We ran DFT (LDA) on Mg3Pd3P4 (P-43m) and found that its computed electronic band gap is 0.0 eV. We ran DFT-r2SCAN on TiMn4Mo (F-43m) and found that its V/N is 12 Å3/atom. We ran optB88-vdW on Ag4 Co1 (Ibam) (+0.75% [100] uniaxial strain) and found that its D(E) averaged from about 0.2 eV below to about 0.2 eV above EF is 0.722 states/eV per atom, its spin polarisation in the vicinity of the Fermi level is -60.38 % and its maximum atom-resolved spin moment is 1.546 Bohr magnetons. When Co1 Fe2 Pt3 (Cmmm) is calculated with DFT-PBEsol, the net magnetization is 1.5 μB/atom.